Simulation summary

HSE06 predicts that Ag2GeSe2S (space group #36) has a hole Fermi surface complexity factor (HSE06) of 1.4, a minimum effective mass of holes over all directions at the HSE06 level of 0.56 m₀, a largest eigenvalue of the HSE06 hole effective mass tensor of 2.22 m₀, a minimum same-k energy spacing between the topmost valence band and the next near the valence band maximum in HSE06 of 0.23 eV, an assured N_v*K* for holes (HSE06) of 1.4 and an assured valence-band density of states effective mass at the HSE06 level of 1.27 m₀.
HSE06 predicts that HgCd3Te4 (space group #215) has a hole Fermi surface complexity factor (HSE06) of 1.9, a minimum effective mass of holes over all directions at the HSE06 level of 0.48 m₀, a largest eigenvalue of the HSE06 hole effective mass tensor of 0.48 m₀, a minimum same-k energy spacing between the topmost valence band and the next near the valence band maximum in HSE06 of 0.00 eV, an assured N_v*K* for holes (HSE06) of 1.9 and an assured valence-band density of states effective mass at the HSE06 level of 0.74 m₀.